Calculated properties

compound  space group  system  functional  result
PbH3Br  No. 36  under an applied pressure of 2.5 GPa  HSE06+BSE  n(589 nm) with excitonic effects 2.373
CuNi4Nd  No. 65  biaxially strained by +1.5% in the (001) plane, cell otherwise fixed  DFT-PBEsol  calculated band gap 0.00 eV